DFT results

Formula & Symmetry & Method & Result \\
\hline
tetragonal Li₄CaIn₈ & I4/mmm & r2SCAN & resistivity times mean free path along worst axis 19.8 ×10⁻¹⁶ Ω m² \\
cubic Fr₂MnF₆ & Fm3̄m & r2SCAN+U & nearest neighbours (Mn–F) 1.82 Å; nearest neighbours (Fr–F) 3.27 Å \\
monoclinic AgPb₂IBr₄ & C2/m & r2SCAN+rVV10 & quadrupole coupling size (I) 526 MHz; highest NQR line (I) 155 MHz \\
K2NiCl5 & I4mm & r2SCAN+U+rVV10 & net moment 0.1 μB/atom \\